[RPBE ΔSCF on r2SCAN+rVV10 geometries] pristine TiN(100), surface N atom (bonded to 5 Ti, and to Al of the adsorbate; 0.2 Å above the adsorbate-free surface's top heavy atom) beside intact adsorbed AlMeCl2, coverage 0.86 per nm² (remark: its lab check passed, but had no case like this): N 1s core-level binding energy relative to EF (calibrated against one experimental peak) = 397.25 eV, binding energy offset of the nitrogen 1s photoemission peak from the substrate's own peak = 0.04 eV
[HSE06 ΔSCF on r2SCAN+rVV10 geometries] pristine AlN(10-10), surface N atom (bonded to 2 Al, and to Ti of the adsorbate; 0.3 Å above the adsorbate-free surface's top heavy atom) beside the adsorbed product of the step TiCl4 → TiCl3* + Cl*, coverage 1.08 per nm² (remark: its lab check passed, but had no case like this; the product may have lower forms): binding energy Eb of the nitrogen 1s level with respect to the vacuum level of the surface without adsorbates (calibrated to one measured line) = 401.52 eV, binding energy offset of the nitrogen 1s photoemission peak from the substrate's own peak = 0.40 eV
[r2SCAN ΔSCF on r2SCAN+rVV10 geometries] bare β-Si3N4(0001), surface N atom (bonded to H and 2 Si; 0.3 Å below the adsorbate-free surface's top heavy atom) beside reacted SiH(NMe2)3 (split into C6H18N3Si (on N and Si) and H (on N)), coverage 0.67 per nm² (remark: its lab check passed, but had no case like this; the surface is metastable, as it has a lower form; other products may be lower): binding energy Eb of the nitrogen 1s level with respect to the vacuum level of the surface without adsorbates (calibrated to one measured line) = 403.60 eV, binding energy offset of the nitrogen 1s photoemission peak from the substrate's own peak = 0.97 eV, initial-state contribution to the substrate-referenced nitrogen 1s binding-energy shift = 0.54 eV, screening component of the substrate-referenced nitrogen 1s binding-energy shift = 0.43 eV
[LAK ΔSCF on r2SCAN geometries] orthorhombic Hf0.5Zr0.5O2 between TiN(111) electrodes with 5.6 more O per nm², N atom (bonded to 6 Ti at 2.13 to 2.14 Å; 3.0 Å from the defect's centre; 3.5 Å into the electrode from the electrode's outer plane that the polarization points away from) at an N vacancy (1.1 Å into the electrode from the electrode's outer plane that the polarization points towards) in a stack (remark: atoms' shifts narrowly missed their lab check; one small model of the interface; the oxide has a head-to-head domain wall): N 1s BE (vs. EF, calibrated to one measured line) = 397.01 eV, N 1s core-level shift relative to the mean binding energy inside the defect-free electrode = 0.11 eV
[r2SCAN ΔSCF on r2SCAN+rVV10 geometries] pristine Cu2O(111), N atom (in C8H21N2Si; bonded to 2 C and Si) of reacted SiH2(NEt2)2 (split into C8H21N2Si (on Cu and O) and H (on Cu)), coverage 0.81 per nm² (remark: its lab check passed, but had no case like this; another termination may be more stable; the surface is metastable, as it has a lower form; includes a rearrangement of the slab; other products may be lower): binding energy Eb of the nitrogen 1s level with respect to the vacuum level of the surface without adsorbates (calibrated to one measured line) = 403.92 eV
[r2SCAN ΔSCF on r2SCAN+rVV10 geometries] OH/H-terminated Si(100)-(2×1) (one of each per dimer, all OH on the same side of the dimer row), N atom (in C12H31MoN4; bonded to C and Mo; one of 2 alike) of reacted Mo(NtBu)2(NMe2)2 (turned into C12H31MoN4 (with H from the slab, on O)), coverage 0.42 per nm² (remark: its lab check passed, but had no case like this; the surface is metastable, as it has a lower form; other products may be lower; less sure, as electrons probably drifted into a level that the hole pulls down): binding energy Eb of the nitrogen 1s level with respect to the vacuum level of the surface without adsorbates (calibrated to one measured line) = 401.65 eV
[PBEsol ΔSCF on r2SCAN+rVV10 geometries] clean anatase TiO2(101) surface, N atom (bonded to H, N and C; donating an H bond to O) of intact adsorbed benzotriazole, coverage 0.86 per nm² (remark: its lab check passed, but had no case like this): binding energy Eb of the nitrogen 1s level with respect to the vacuum level of the surface without adsorbates (calibrated to one measured line) = 406.24 eV
[r2SCAN ΔSCF on r2SCAN+rVV10 geometries] surface-hydroxylated m-ZrO2(001) (7.5 OH_br/nm²), N atom (in C9H24N3Zr; bonded to 2 C and Zr, and to Zr of the surface) of the adsorbed product of the step O-H* + Zr(NEtMe)4 → O-Zr(NEtMe)3* + HNEtMe, coverage 0.93 per nm² (remark: its lab check passed, but had no case like this; the product may have lower forms): binding energy Eb of the nitrogen 1s level with respect to the vacuum level of the surface without adsorbates (calibrated to one measured line) = 402.57 eV
[r2SCAN ΔSCF on r2SCAN+rVV10 geometries] pristine In0.5Ga0.5As(110), N atom (bonded to 2 H and C, and to Ga of the surface) of intact adsorbed aniline, coverage 0.69 per nm² (remark: its lab check passed, but had no case like this; the alloy is an ordered stand-in): binding energy Eb of the nitrogen 1s level with respect to the vacuum level of the surface without adsorbates (calibrated to one measured line) = 405.29 eV
[PBEsol ΔSCF on r2SCAN+rVV10 geometries] bare Ta(110), N atom (in N2; bonded to N, and to 3 Ta of the surface; one of 2 alike) of reacted N2O (split into N2 (on Ta) and O (on Ta)), coverage 0.81 per nm² (remark: other products may be lower): N 1s core-level binding energy relative to EF (calibrated against one experimental peak) = 398.32 eV
[HSE06 ΔSCF on r2SCAN+rVV10 geometries] bare GaN(10-10), surface N atom (bonded to 3 Ga, and to N of the adsorbate; 0.1 Å below the adsorbate-free surface's top heavy atom) beside intact adsorbed N2O, coverage 1.01 per nm² (remark: its lab check passed, but had no case like this): binding energy Eb of the nitrogen 1s level with respect to the vacuum level of the surface without adsorbates (calibrated to one measured line) = 402.97 eV, binding energy offset of the nitrogen 1s photoemission peak from the substrate's own peak = 1.18 eV
[RPBE ΔSCF on r2SCAN+rVV10 geometries] bare Pt(111), N atom (in C6H18N3Ti; bonded to 2 C and Ti) of the adsorbed product of the step Ti(NMe2)4 → Ti(NMe2)3* + NMe2*, coverage 0.94 per nm² (remark: its lab check passed, but had no case like this; the program warned about the relaxation's electronic state; the product may have lower forms): N 1s core-level binding energy relative to EF (calibrated against one experimental peak) = 397.76 eV
[HSE06 ΔSCF on r2SCAN+rVV10 geometries] hydroxylated α-Al2O3(0001) (15.3 bridging OH/nm²), N atom (in a molecule with no bond to the surface; bonded to C and N; accepting 2 H bonds from O) of intact adsorbed 1,2,4-triazole, coverage 0.73 per nm²: binding energy Eb of the nitrogen 1s level with respect to the vacuum level of the surface without adsorbates (calibrated to one measured line) = 404.46 eV
[HSE06 ΔSCF on r2SCAN+rVV10 geometries] α-cristobalite SiO2(101) surface with 4.9 F atoms per nm², N atom (bonded to 2 C and Hf; one of 3 alike) of intact adsorbed Hf(NEtMe)4, coverage 0.61 per nm² (remark: its lab check passed, but had no case like this): binding energy Eb of the nitrogen 1s level with respect to the vacuum level of the surface without adsorbates (calibrated to one measured line) = 403.40 eV
[r2SCAN ΔSCF on r2SCAN+rVV10 geometries] bare (0001)-oriented slab of hexagonal La2O3, N atom (bonded to 2 C and Si, and to La of the surface; one of 2 alike) of intact adsorbed SiMe2(NMe2)2, coverage 0.83 per nm² (remark: its lab check passed, but had no case like this; a little less sure, as it converged slowly): binding energy Eb of the nitrogen 1s level with respect to the vacuum level of the surface without adsorbates (calibrated to one measured line) = 402.03 eV
[HSE06 ΔSCF on r2SCAN+rVV10 geometries] bare wurtzite ZnO(10-10), N atom (in C6H18N3Sn; bonded to 2 C and Sn) of the adsorbed product of the step Sn(NMe2)4 → Sn(NMe2)3* + NMe2*, coverage 0.75 per nm² (remark: its lab check passed, but had no case like this; the product may have lower forms): binding energy Eb of the nitrogen 1s level with respect to the vacuum level of the surface without adsorbates (calibrated to one measured line) = 403.50 eV